First-principles data

- Mo3Al (Pm-3n), dissolved V, rich limits set by the pure elements or spontaneous vacancies, ignoring other compounds: PBEsol on r²SCAN geometries (remark: the same calculation in r2SCAN missed its lab check; this route is in doubt) equilibrium activation energy Q for diffusion via Mo vacancies in the Mo-rich limit, measured from its lowest-energy site 6.64 eV, Al-rich equilibrium activation enthalpy of diffusion via V_Mo, with its most stable site as the zero of energy 6.32 eV
- Mo$_{3}$Si (Pm-3n), Cr solute, element-rich limits at μ$_{i}$ = μ$_{i}$(pure element) or where a vacancy formation energy reaches zero, other compounds neglected: optB86b-vdW on r²SCAN geometries (remark: the same calculation in r2SCAN missed its lab check) equilibrium activation energy Q for diffusion via Mo vacancies in the Mo-rich limit, measured from its lowest-energy site 4.70 eV, Si-rich equilibrium activation enthalpy of diffusion via V_Mo, with its most stable site as the zero of energy 4.29 eV